Relaxed structures from a DFT study of a Ga vacancy near the interface of pseudomorphic In0.5Ga0.5As on InP(001)

They can include metastable forms and reference structures, such as a clean host or a free molecule. Learned potentials proposed many of the starting structures, and made any amorphous part.

A periodic cell (As112Ga47In144P80, charge +3), relaxed in HSE06:
383
Lattice="11.8138 11.8138 0 -11.8138 11.8138 0 0 0 35.5036" pbc="T T T"
As -1.534 1.564 0.747
As 1.537 4.334 0.744
As -7.443 7.473 0.745
As -1.534 7.472 0.744
As 4.373 7.472 0.744
As -4.371 10.242 0.743
As 1.538 10.241 0.744
As 7.444 10.24 0.745
As -7.442 13.38 0.742
As -1.535 13.38 0.742
As 4.373 13.379 0.745
As -4.371 16.149 0.741
As 1.535 16.149 0.743
As 7.443 16.146 0.747
As -1.536 19.286 0.742
As 1.535 22.055 0.743
In 0.001 5.901 2.169
Ga -2.954 8.855 2.22
Ga 2.955 8.855 2.222
In -5.908 11.81 2.167
In 0.001 11.81 2.166
In 5.909 11.809 2.17
Ga -8.859 14.762 2.222
Ga -2.953 14.763 2.219
Ga 2.953 14.763 2.221
Ga 8.86 14.759 2.225
In -5.905 17.716 2.169
In -0.001 17.717 2.167
In 5.905 17.715 2.169
Ga -2.953 20.666 2.223
Ga 2.951 20.669 2.222
In 0.001 23.62 2.172
As -1.593 4.445 3.667
As 4.314 4.448 3.667
As 1.602 7.349 3.668
As -4.309 7.351 3.666
As 10.22 10.349 3.669
As -7.505 10.357 3.665
As -1.595 10.355 3.663
As 4.314 10.354 3.668
As -10.213 13.258 3.669
As -4.309 13.26 3.665
As 1.599 13.259 3.667
As 7.507 13.255 3.673
As -1.597 16.263 3.665
As 4.309 16.262 3.668
As -4.307 19.163 3.67
As 1.596 19.166 3.668
In 0.003 2.943 5.104
Ga -2.955 5.893 5.142
Ga 2.959 5.896 5.149
In -5.911 8.851 5.096
In 0.002 8.852 5.096
In 5.911 8.851 5.104
Ga -2.952 11.805 5.141
Ga 2.958 11.807 5.144
In -5.904 14.76 5.104
In 0.001 14.763 5.097
In 5.904 14.758 5.102
Ga 2.951 17.713 5.147
In 0 20.662 5.11
Ga -8.857 11.805 5.151
Ga 8.864 11.797 5.15
Ga -2.951 17.71 5.152
As -4.321 4.408 6.599
As 1.596 4.404 6.603
As -1.579 7.378 6.593
As 4.332 7.379 6.604
As -10.226 10.319 6.604
As -4.324 10.318 6.593
As 1.592 10.314 6.596
As 7.497 10.309 6.607
As -7.486 13.293 6.604
As -1.583 13.293 6.595
As 4.321 13.29 6.605
As 10.239 13.279 6.599
As -4.319 16.222 6.607
As 1.582 16.225 6.603
As -1.583 19.192 6.61
As 4.321 19.2 6.598
In 0.007 5.891 8.047
Ga -2.964 8.834 8.036
In 0.016 11.815 8.035
Ga 8.857 14.738 8.045
In 5.899 17.704 8.047
Ga 2.961 8.848 8.056
In -11.804 11.802 8.07
In -5.901 11.803 8.054
In 5.916 11.806 8.053
Ga -8.852 14.754 8.072
Ga -2.948 14.753 8.063
Ga 2.954 14.763 8.06
In -5.898 17.71 8.067
In 0.002 17.707 8.068
Ga -2.948 20.658 8.074
Ga 2.95 20.66 8.061
As -1.574 4.387 9.507
As 4.328 4.418 9.548
As -4.318 7.366 9.53
As 1.608 7.357 9.531
As -7.501 10.34 9.533
As -1.586 10.323 9.497
As 4.332 10.318 9.532
As 10.226 10.329 9.54
As -4.312 13.277 9.546
As 1.588 13.278 9.543
As 7.5 13.277 9.538
As 4.313 16.237 9.538
As 1.589 19.19 9.542
As -10.203 13.272 9.551
As -1.598 16.23 9.551
As -4.305 19.171 9.554
Ga -2.974 5.825 10.931
In -0.005 8.848 10.935
In 0.008 2.928 11
Ga 2.966 5.891 11.007
In -5.938 8.833 10.971
In 5.926 8.85 11.003
Ga -8.848 11.799 11.025
Ga -2.937 11.775 10.95
Ga 2.99 11.816 10.969
Ga 8.865 11.803 10.997
In -5.899 14.756 11.014
In 0.003 14.768 11.001
In 5.902 14.753 10.988
Ga -2.945 17.704 11.031
Ga 2.95 17.712 10.991
In -0.001 20.669 11.002
As -1.536 7.28 12.393
As 1.623 10.27 12.44
As -4.326 4.42 12.473
As 1.603 4.411 12.474
As 4.343 7.359 12.478
As -10.233 10.339 12.484
As 7.5 10.337 12.477
As -4.331 10.356 12.474
As -7.459 13.27 12.506
As -1.632 13.257 12.502
As 4.323 13.277 12.484
As 10.233 13.269 12.473
As -4.315 16.215 12.514
As 1.581 16.251 12.484
As -1.584 19.19 12.487
As 4.313 19.184 12.48
Ga -3.247 8.497 13.568
In 0.313 12.082 13.7
Ga 3.022 8.855 13.935
Ga 8.866 8.864 13.933
Ga -8.852 14.747 13.941
Ga 8.853 14.737 13.909
Ga 2.991 14.807 13.914
In 5.886 17.696 13.945
Ga 2.936 20.665 13.921
In -0.003 5.829 13.969
In -5.912 11.793 14.028
In 5.93 11.816 13.956
Ga -2.938 14.775 13.997
In -5.889 17.716 13.983
In 0.008 17.737 13.966
In -0.004 23.62 13.972
As -1.594 4.36 15.414
As 4.327 4.391 15.419
As -4.311 7.4 15.438
As 1.635 7.356 15.358
As -7.538 10.316 15.428
As 4.345 10.31 15.42
As 10.216 10.314 15.424
As -10.222 13.309 15.421
As 7.509 13.308 15.422
As 4.322 16.228 15.443
As -1.595 16.252 15.436
As -4.306 19.227 15.424
As 1.593 19.229 15.429
As -4.31 13.306 15.531
As 1.644 13.365 15.482
Ga -2.935 5.851 16.835
As -2.832 11.774 16.836
In 0.007 2.93 16.936
Ga 2.984 5.87 16.886
In -5.913 8.912 16.899
In 5.928 8.857 16.937
Ga -8.89 11.819 16.883
Ga 3.022 11.811 16.856
Ga 8.865 11.81 16.869
In -0.025 14.806 16.929
In 5.927 14.764 16.918
Ga 2.955 17.744 16.866
Ga -2.957 17.753 16.885
In -0.007 20.683 16.924
In -5.941 14.799 17.006
In 0.318 8.592 17.188
As -1.588 7.31 18.34
As -4.367 10.539 18.344
As 4.394 19.134 18.347
As -4.367 4.535 18.351
As 1.516 4.535 18.354
As 4.354 7.313 18.353
As -10.291 10.434 18.362
As 7.447 10.437 18.358
As 1.547 10.503 18.37
As -7.492 13.218 18.372
As 4.382 13.211 18.36
As 10.272 13.195 18.358
As -1.621 13.258 18.39
As 1.536 16.349 18.36
As -4.393 16.389 18.37
As -1.536 19.121 18.364
In -2.952 2.955 19.915
In 2.921 2.98 19.949
In -8.861 8.876 19.916
In -2.952 8.921 19.93
In 8.859 8.873 19.929
In 2.956 14.781 19.918
In -5.905 5.922 19.959
In -0.008 5.913 19.982
In 5.88 5.945 19.992
In 2.968 8.874 19.954
In -0.048 11.832 19.988
In 5.919 11.822 19.967
In 11.805 11.819 19.975
In -5.948 11.898 20.003
In -3.034 14.847 19.983
In -0.002 17.742 19.97
P 1.454 1.508 21.421
P -1.485 4.424 21.408
P 4.421 4.428 21.421
P -4.438 7.441 21.386
P 1.456 7.425 21.411
P 7.37 7.426 21.42
P -7.373 10.329 21.404
P -1.482 10.337 21.436
P 4.437 10.342 21.418
P 1.449 13.332 21.393
P 7.377 13.326 21.41
P -1.47 16.246 21.42
P 4.439 16.237 21.402
P 1.477 19.232 21.407
P -1.474 22.138 21.418
P -4.455 13.34 21.453
In -0.01 2.969 22.92
In -2.96 5.934 22.87
In 2.942 5.923 22.889
In -5.91 8.878 22.916
In -0.001 8.87 22.934
In 5.902 8.876 22.926
In -8.866 11.827 22.879
In -2.967 11.837 22.911
In 2.936 11.832 22.874
In 8.858 11.825 22.878
In -5.934 14.799 22.948
In -0.007 14.783 22.922
In 5.905 14.781 22.91
In -2.962 17.743 22.888
In 2.954 17.732 22.873
In 0.001 20.684 22.914
P -4.429 4.458 24.348
P 4.415 13.299 24.349
P 1.47 4.452 24.363
P -7.388 7.388 24.353
P -1.492 7.39 24.363
P 4.415 7.393 24.362
P -10.332 10.354 24.357
P -4.434 10.355 24.369
P 1.477 10.362 24.363
P 7.384 10.361 24.361
P -7.403 13.293 24.37
P -1.483 13.301 24.37
P 10.324 13.298 24.359
P -4.43 16.271 24.37
P 1.482 16.264 24.355
P -1.482 19.205 24.361
In -0.004 0.012 25.836
In -2.961 2.97 25.835
In 2.94 2.966 25.847
In -5.91 5.919 25.839
In -0.009 5.918 25.846
In 5.898 5.924 25.848
In -8.862 8.87 25.838
In -2.96 8.872 25.85
In 2.947 8.875 25.846
In 8.856 8.874 25.84
In 5.897 11.829 25.837
In -2.961 14.783 25.85
In 2.95 14.779 25.839
In -0.003 17.731 25.84
In -5.917 11.827 25.85
In -0.005 11.826 25.851
P 1.467 1.485 27.307
P -1.483 4.44 27.305
P 4.425 4.441 27.306
P -4.436 7.391 27.307
P 1.469 7.395 27.305
P 7.38 7.397 27.305
P -7.388 10.344 27.307
P -1.479 10.347 27.309
P 10.336 10.348 27.301
P 4.428 10.35 27.305
P -4.436 13.3 27.308
P 1.475 13.302 27.306
P 7.375 13.304 27.298
P -1.476 16.255 27.306
P 4.43 16.254 27.301
P 1.475 19.206 27.301
In -0.008 2.961 28.783
In -2.959 5.914 28.786
In 2.947 5.916 28.784
In -5.912 8.867 28.785
In -0.004 8.868 28.787
In 5.903 8.871 28.782
In -8.867 11.821 28.783
In -2.959 11.822 28.787
In 2.95 11.823 28.785
In 8.855 11.825 28.776
In -5.914 14.777 28.784
In -0.003 14.776 28.784
In 5.903 14.776 28.781
In -2.958 17.731 28.782
In 2.951 17.728 28.781
In -0.003 20.682 28.778
P -1.488 1.489 30.248
P 1.477 4.429 30.248
P -7.392 7.395 30.25
P 4.422 7.398 30.247
P -10.336 10.334 30.248
P 7.387 10.339 30.246
P -7.393 13.303 30.249
P -1.483 13.304 30.25
P 4.424 13.305 30.249
P -4.427 16.243 30.248
P 1.481 16.243 30.249
P -1.483 19.212 30.247
P -4.428 4.428 30.251
P -1.485 7.396 30.251
P -4.428 10.334 30.251
P 1.48 10.336 30.25
In -0.005 0.004 31.702
In -2.957 2.957 31.742
In 2.949 2.958 31.741
In -5.91 5.91 31.705
In -0.004 5.91 31.706
In 5.903 5.912 31.702
In -8.864 8.864 31.741
In -2.957 8.864 31.743
In 2.951 8.864 31.742
In 8.857 8.866 31.738
In -5.911 11.818 31.704
In -0.003 11.818 31.705
In 5.905 11.819 31.704
In -2.957 14.772 31.74
In 2.951 14.772 31.742
In -0.003 17.726 31.702
P -1.472 4.452 33.197
P 4.434 4.454 33.193
P -4.438 7.363 33.197
P 1.47 7.363 33.195
P -7.38 10.36 33.194
P -1.472 10.36 33.195
P 4.436 10.36 33.195
P 10.341 10.36 33.194
P -10.346 13.27 33.194
P -4.437 13.271 33.193
P 1.471 13.271 33.195
P 7.377 13.27 33.197
P -1.472 16.267 33.193
P 4.435 16.267 33.197
P -4.437 19.179 33.192
P 1.469 19.177 33.194
In -0.002 2.952 34.644
In -5.91 8.86 34.643
In -0.001 8.86 34.643
In 5.906 8.86 34.642
In -5.909 14.768 34.641
In -0.002 14.768 34.641
In 5.905 14.767 34.644
In -0.003 20.674 34.641
In -2.956 5.905 34.692
In 2.952 5.906 34.69
In -8.864 11.813 34.689
In -2.956 11.814 34.689
In 2.953 11.814 34.69
In 8.859 11.812 34.691
In -2.956 17.721 34.687
In 2.951 17.721 34.69

A periodic cell (As112Ga47In144P80, charge +2, net moment 1 μB), relaxed in HSE06:
383
Lattice="11.8138 11.8138 0 -11.8138 11.8138 0 0 0 35.5036" pbc="T T T"
As 1.539 4.331 0.748
As -7.442 7.47 0.748
As -1.533 7.469 0.747
As 4.376 7.47 0.748
As -4.37 10.24 0.745
As 1.539 10.239 0.746
As 7.446 10.238 0.75
As -7.44 13.378 0.745
As -1.533 13.378 0.744
As 4.374 13.377 0.748
As -4.369 16.147 0.744
As 1.536 16.147 0.746
As -1.534 19.284 0.745
As 1.536 22.053 0.748
As -1.532 1.559 0.753
As 7.444 16.144 0.751
In 0.001 5.898 2.177
Ga -2.954 8.852 2.225
Ga 2.956 8.852 2.228
In -5.906 11.806 2.174
In 0.001 11.807 2.172
In 5.908 11.805 2.178
Ga -8.857 14.758 2.229
Ga -2.952 14.76 2.224
Ga 2.952 14.759 2.227
Ga 8.86 14.755 2.232
In -5.903 17.712 2.177
In 0 17.713 2.175
In 5.904 17.711 2.178
Ga -2.951 20.662 2.23
Ga 2.952 20.665 2.228
In 0.001 23.614 2.185
As -1.593 4.441 3.675
As 4.318 4.441 3.675
As -4.308 7.348 3.672
As 1.603 7.346 3.674
As 4.314 10.349 3.675
As 10.221 10.34 3.682
As -7.502 10.351 3.671
As -1.594 10.35 3.67
As -10.21 13.253 3.676
As -4.306 13.256 3.67
As 1.599 13.254 3.672
As 7.506 13.251 3.68
As -1.595 16.257 3.672
As 4.308 16.256 3.676
As -4.303 19.158 3.678
As 1.597 19.161 3.674
In 0.004 2.938 5.114
In -5.909 8.846 5.109
In 0.003 8.847 5.107
In 5.912 8.846 5.114
In 5.901 14.749 5.115
In -5.898 14.753 5.117
In 0.001 14.754 5.11
In 0.001 20.649 5.128
Ga -2.955 5.89 5.153
Ga 2.961 5.892 5.158
Ga -8.853 11.799 5.161
Ga -2.949 11.801 5.152
Ga 2.955 11.8 5.155
Ga 8.861 11.791 5.162
Ga -2.948 17.702 5.164
Ga 2.949 17.706 5.159
As -4.324 4.404 6.606
As 1.597 4.399 6.609
As -1.58 7.374 6.604
As 4.334 7.373 6.611
As -10.225 10.313 6.613
As -4.32 10.313 6.603
As 1.591 10.307 6.607
As 7.494 10.304 6.62
As -7.477 13.281 6.615
As -1.581 13.283 6.608
As 4.318 13.281 6.617
As 10.238 13.274 6.607
As -4.31 16.212 6.62
As 1.58 16.217 6.614
As -1.576 19.172 6.629
As 4.321 19.193 6.606
In 0.007 5.886 8.058
Ga -2.957 8.836 8.057
Ga 2.963 8.841 8.069
In -5.89 11.796 8.076
In 0.009 11.799 8.059
In 5.903 11.792 8.075
Ga -8.847 14.746 8.078
Ga -2.941 14.743 8.086
Ga 8.854 14.732 8.056
Ga 2.946 14.75 8.078
In -5.894 17.702 8.075
In -0.004 17.675 8.103
In 5.896 17.697 8.061
Ga -2.945 20.647 8.083
Ga 2.951 20.653 8.074
In 0.009 23.609 8.08
As -1.578 4.384 9.515
As 1.609 7.349 9.536
As -4.32 7.362 9.536
As -7.498 10.33 9.545
As -1.587 10.315 9.529
As 10.224 10.323 9.549
As 7.494 13.271 9.545
As 4.309 16.227 9.547
As 4.334 4.406 9.551
As 4.315 10.311 9.558
As -10.203 13.268 9.555
As -4.296 13.262 9.568
As 1.583 13.265 9.559
As -1.58 16.18 9.599
As -4.296 19.159 9.559
As 1.586 19.18 9.55
Ga -2.975 5.828 10.945
In 0.009 2.927 11.007
Ga 2.975 5.885 11.01
In -5.934 8.825 10.99
In 0.021 8.849 10.963
In 5.933 8.843 11.004
Ga -8.847 11.797 11.032
Ga -2.912 11.788 11.008
Ga 2.957 11.806 11.012
Ga 8.862 11.8 11.008
In -5.888 14.749 11.021
In 5.896 14.743 11.004
Ga -2.939 17.684 11.038
Ga 2.94 17.698 11.004
In -0.003 20.661 11.013
In -0.002 14.684 11.085
As -1.533 7.277 12.395
As -4.331 4.418 12.478
As 1.604 4.409 12.472
As 4.366 7.34 12.472
As -10.235 10.336 12.487
As -4.33 10.347 12.485
As 1.603 10.281 12.483
As 7.496 10.336 12.484
As -7.458 13.267 12.509
As 4.318 13.266 12.493
As 10.231 13.272 12.478
As -4.298 16.194 12.523
As 1.573 16.235 12.495
As -1.584 19.18 12.493
As 4.305 19.174 12.486
As -1.559 13.14 12.616
Ga -3.213 8.516 13.598
Ga 3.012 8.829 13.906
Ga 8.856 14.747 13.92
Ga -8.85 14.752 13.941
Ga 2.948 14.759 13.922
Ga -2.95 20.673 13.933
Ga 2.932 20.659 13.927
In 0.018 5.848 13.974
In -5.91 11.789 14.033
In 5.915 11.803 13.974
In 11.808 11.807 13.975
Ga -2.913 14.725 13.979
In -5.877 17.699 13.985
In 0 17.719 13.978
In 5.872 17.683 13.955
In 0.07 11.65 14.108
As -1.598 4.389 15.412
As 4.305 4.414 15.422
As -4.323 7.398 15.431
As 1.614 7.4 15.363
As -7.545 10.316 15.43
As 4.312 10.312 15.421
As 10.213 10.314 15.424
As -10.226 13.315 15.419
As 7.507 13.31 15.419
As -1.599 16.228 15.439
As 4.298 16.204 15.439
As -4.308 19.226 15.426
As 1.588 19.221 15.43
As -4.322 13.315 15.53
As 1.6 13.304 15.455
In 0.083 8.995 16.762
As -2.844 11.781 16.839
In -0.003 2.948 16.922
Ga -2.911 5.909 16.851
Ga 2.948 5.916 16.88
In -5.911 8.915 16.897
In 5.914 8.872 16.918
Ga -8.896 11.824 16.879
Ga 3.003 11.846 16.877
Ga 8.862 11.816 16.868
In -0.001 14.784 16.915
In 5.94 14.783 16.916
Ga -2.955 17.743 16.876
Ga 2.956 17.735 16.865
In -0.009 20.681 16.921
In -5.957 14.812 16.994
As -1.511 7.439 18.212
As 1.51 4.55 18.341
As -4.349 4.56 18.34
As 4.353 7.323 18.344
As -4.377 10.54 18.349
As 1.529 10.496 18.33
As 4.393 19.134 18.342
As -10.295 10.435 18.359
As 7.442 10.438 18.352
As -7.498 13.226 18.368
As 4.403 13.228 18.36
As 10.272 13.206 18.351
As -1.618 13.264 18.387
As 1.534 16.347 18.359
As -4.399 16.39 18.365
As -1.539 19.117 18.359
In -2.947 2.976 19.906
In 2.912 2.995 19.935
In -0.016 5.998 19.895
In -8.861 8.877 19.908
In -2.928 8.904 19.883
In 2.934 8.884 19.906
In 8.855 8.876 19.918
In 2.964 14.785 19.911
In -0.012 0.013 19.965
In -5.897 5.928 19.952
In 5.874 5.954 19.978
In -0.025 11.831 19.96
In 5.922 11.829 19.964
In -5.954 11.902 19.995
In -3.034 14.846 19.971
In -0.002 17.74 19.964
P 1.45 1.519 21.412
P 4.417 4.436 21.413
P -1.469 4.476 21.358
P 1.451 7.44 21.395
P 7.366 7.432 21.414
P -4.427 7.454 21.368
P -7.38 10.336 21.401
P -1.483 10.344 21.411
P 4.421 10.343 21.393
P -4.459 13.345 21.447
P 1.451 13.339 21.387
P 7.385 13.338 21.403
P -1.475 16.249 21.417
P 4.444 16.246 21.398
P 1.475 19.234 21.403
P -1.477 22.142 21.41
In -2.954 5.944 22.848
In -0.017 3.003 22.885
In 2.933 5.937 22.869
In -5.901 8.886 22.898
In -0.006 8.886 22.913
In 5.891 8.888 22.905
In -8.871 11.837 22.869
In -2.962 11.837 22.889
In 2.939 11.837 22.859
In 8.859 11.835 22.868
In -5.937 14.806 22.936
In -0.007 14.787 22.911
In 5.91 14.788 22.901
In -2.966 17.749 22.879
In 2.957 17.738 22.866
In -0.001 20.69 22.904
P -1.485 1.505 24.339
P -4.422 4.468 24.337
P -7.383 7.398 24.343
P 7.38 10.367 24.349
P 4.417 13.305 24.341
P 1.482 16.269 24.35
P 1.468 4.463 24.351
P -1.49 7.4 24.352
P 4.412 7.4 24.351
P -10.335 10.361 24.351
P -4.431 10.362 24.361
P 1.476 10.369 24.353
P -7.405 13.3 24.363
P -1.485 13.304 24.361
P -4.433 16.277 24.364
P -1.484 19.21 24.355
In -0.006 0.027 25.82
In -2.959 2.978 25.823
In 2.936 2.975 25.835
In -5.906 5.925 25.827
In -0.01 5.928 25.834
In 5.894 5.932 25.836
In -8.86 8.876 25.826
In -2.958 8.877 25.839
In 2.945 8.881 25.834
In 8.853 8.881 25.828
In -5.916 11.832 25.839
In -0.004 11.831 25.84
In 5.898 11.834 25.827
In -2.962 14.787 25.839
In 2.951 14.783 25.83
In -0.003 17.736 25.831
P 1.467 1.492 27.3
P -1.481 4.446 27.299
P 4.423 4.446 27.299
P -4.434 7.396 27.302
P 1.469 7.4 27.3
P 7.378 7.402 27.299
P -7.386 10.349 27.302
P -1.478 10.351 27.304
P 4.428 10.355 27.298
P 10.336 10.358 27.29
P -4.436 13.304 27.303
P 1.475 13.306 27.301
P 7.378 13.31 27.29
P -1.477 16.259 27.3
P 4.433 16.259 27.294
P 1.477 19.211 27.294
In -0.008 2.966 28.777
In -2.958 5.918 28.78
In 2.946 5.92 28.778
In -5.911 8.871 28.778
In -0.005 8.872 28.781
In 5.902 8.876 28.776
In -8.867 11.826 28.776
In -2.959 11.825 28.78
In 2.95 11.826 28.779
In 8.855 11.83 28.769
In -5.915 14.781 28.776
In -0.003 14.779 28.777
In 5.904 14.78 28.773
In -2.959 17.735 28.774
In 2.952 17.732 28.773
In -0.004 20.689 28.767
P -1.486 1.492 30.245
P -4.427 4.43 30.248
P 1.478 4.431 30.247
P -7.39 7.397 30.246
P -1.484 7.398 30.25
P 4.423 7.401 30.245
P -10.335 10.338 30.244
P -4.427 10.337 30.248
P 1.482 10.339 30.248
P 7.389 10.342 30.243
P -7.392 13.306 30.246
P -1.483 13.306 30.247
P 4.426 13.307 30.246
P -4.427 16.247 30.244
P 1.483 16.246 30.244
P -1.482 19.216 30.24
In -0.004 0.006 31.7
In -2.957 2.958 31.741
In 2.949 2.959 31.739
In -5.91 5.912 31.703
In -0.003 5.911 31.706
In 5.904 5.914 31.7
In -8.864 8.866 31.737
In -2.957 8.865 31.741
In 2.951 8.866 31.741
In 8.858 8.868 31.735
In -5.911 11.82 31.702
In -0.002 11.82 31.703
In 5.906 11.82 31.702
In -2.957 14.774 31.737
In 2.952 14.774 31.738
In -0.002 17.729 31.697
P -1.471 4.451 33.199
P 4.436 4.454 33.193
P -4.437 7.363 33.197
P 1.472 7.364 33.196
P -7.379 10.36 33.194
P -1.47 10.36 33.195
P 4.438 10.361 33.195
P 10.343 10.361 33.194
P -10.345 13.27 33.194
P -4.437 13.272 33.193
P 1.472 13.272 33.194
P 7.378 13.27 33.198
P -1.47 16.269 33.191
P 4.437 16.267 33.196
P -4.435 19.18 33.191
P 1.47 19.178 33.193
In -0.002 2.95 34.649
In -5.91 8.859 34.645
In -0.001 8.859 34.645
In 5.907 8.86 34.645
In -5.908 14.767 34.643
In -0.001 14.768 34.642
In 5.906 14.766 34.647
In -0.002 20.674 34.644
In -2.956 5.904 34.694
In 2.953 5.905 34.693
In -8.863 11.812 34.692
In -2.955 11.813 34.69
In 2.953 11.813 34.691
In 8.86 11.811 34.694
In -2.955 17.721 34.688
In 2.951 17.72 34.691
